First-principles data

LaSCl (R-3m), (0001) surface | r2SCAN+rVV10 | ionization energy 6.48 eV
ZnSiO4H2(1 0 1) slab (C2) | r2SCAN+D4 | ionization energy 7.76 eV
lanthanum iridium tantalum oxide (La2IrTa3O12) (P21), (0 0 1) surface | r2SCAN meta-GGA | ionization energy 4.17 eV
Ag12Cu4SbBr15 (Fmm2), (100) surface | r2SCAN meta-GGA | ionization energy 6.01 eV